| Crystal | Case | Theory | Remark | Result |
|---|---|---|---|---|
| (0001) surface of β-Si₃N₄ with NH₂ and NH coverages of 6.0 and 6.0 nm⁻² | surface N atom (bonded to H and Si, and to Si of the adsorbate; accepting an H bond from N, donating an H bond to N; level with the adsorbate-free surface's top heavy atom) beside the adsorbed product of the step N-SiH(NMe2)2* + H → N-SiH(NMe2)* + HNMe2 (earlier: SiH(NMe2)3 binds at N-H and loses NMe2 as HNMe2), adsorbed at an areal density of 0.67/nm² | r2SCAN+rVV10 | the product may have lower forms | nitrogen–hydrogen bond length 1.02 Å; nitrogen–silicon bond length 1.73 Å; d(N–Si_ads) 1.71 Å; length of the hydrogen bond accepted from nitrogen, measured between H and the acceptor 2.38 Å; length of the hydrogen bond donated to nitrogen, measured between H and the acceptor 1.97 Å |
| clean (100) facet of the cubic polymorph of TaN (distorted structure) | N atom (bonded to H and 2 C, and to Ta of the surface) of intact adsorbed HNMe2, adsorbed at an areal density of 0.65/nm² | r2SCAN+rVV10 | the thin slab distorts; the surface is metastable, as it has a lower form | nitrogen–hydrogen bond length 1.02 Å; nitrogen–carbon bond length 1.47 Å; adsorbate–surface N–Ta bond length 2.34 Å; perpendicular height above the outermost heavy atom of the adsorbate-free substrate 1.7 Å |